First-principles data

rev-vdW-DF2//r2SCAN+rVV10 gives bis(N,N'-diisopropylacetamidinato)cobalt adsorbed on bare Cu(111) slab (surface cell area 1.48 nm²) (remark: this method missed its lab check on desorption; a lower, reacted state exists; the adsorbed molecule has a nearly broken bond) a molecular adsorption energy (negative if bound) of -1.59 eV.
HSE06-D3(BJ)//r2SCAN+rVV10 gives RuO4 adsorbed on surface-chlorinated (-111)-oriented monoclinic HfO2 carrying 2.3 terminally bound and 6.9 bridge-bonded Cl per nm² (surface cell area 1.31 nm²) (remark: not checked against measurements; includes the strain of a crowded layer) a molecular adsorption energy (negative if bound) of -0.47 eV.